Computed values

DFT-PBEsol predicts that Tl2SBr2Cl4 [I4/mmm] has a polycrystalline transverse sound velocity of 1.370 km s⁻¹ and an elastic Debye temperature θD of 153.6 K.

SevenNet-l3i5 (machine-learned potential) predicts that W3Pt6CoCu2 [Cmmm] has a polycrystalline transverse sound velocity of 2.232 km s⁻¹ and an elastic Debye temperature θD of 304.9 K.

DFT-PBEsol predicts that CoPt7 [I4/mmm] has a polycrystalline transverse sound velocity of 2.140 km s⁻¹ and an elastic Debye temperature θD of 293.3 K.

DFT-PBEsol gives La4Y2SnSiC2 [I4/mmm] a polycrystalline transverse sound velocity of 2.811 km s⁻¹ and an elastic Debye temperature θD of 316.2 K.

hybrid DFT (HSE06) predicts that FeCo2PtN [P4/mmm] has a polycrystalline transverse sound velocity of 2.910 km s⁻¹ and an elastic Debye temperature θD of 427.2 K.

DFT-PBEsol gives PbTi2SnO6 [Amm2] a polycrystalline transverse sound velocity of 2.483 km s⁻¹ and an elastic Debye temperature θD of 348.8 K.

DFT (r2SCAN) predicts that YZn2 [Imma] has a polycrystalline transverse sound velocity of 2.745 km s⁻¹ and an elastic Debye temperature θD of 335.4 K.

HSE12 gives K4Be4AsP3 [Imm2] a polycrystalline transverse sound velocity of 3.946 km s⁻¹ and an elastic Debye temperature θD of 468.4 K.

MACE-MPA-0 (machine-learned potential) predicts that Mo5WPt2 [C2/m] has a polycrystalline transverse sound velocity of 2.019 km s⁻¹ and an elastic Debye temperature θD of 271.1 K.

Stillinger-Weber (force field) predicts that Cd2Hg2SeS3 [C2] has a polycrystalline transverse sound velocity of 2.153 km s⁻¹ and an elastic Debye temperature θD of 242.3 K.

MACE-MPA-0 (machine-learned potential) predicts that Cs3Rb3Au2Br4 [C2/m] has a polycrystalline transverse sound velocity of 1.146 km s⁻¹ and an elastic Debye temperature θD of 106.5 K.

PET-OMAD-S (machine-learned potential) predicts that BeCu2GeSe3S [Cm] has a polycrystalline transverse sound velocity of 2.559 km s⁻¹ and an elastic Debye temperature θD of 318.4 K.